Tl2HfTe3 (P2_1/m) | r2SCAN+rVV10 | net moment: 0.00 μB per atom
FeSn3 (Cmce) | r2SCAN | net moment: 0.56 μB per atom
YZrN2 (R-3m) | r2SCAN+rVV10 | net moment: 0.00 μB per atom
La2Ni3Ge (R-3m) | r2SCAN | net moment: 0.00 μB per atom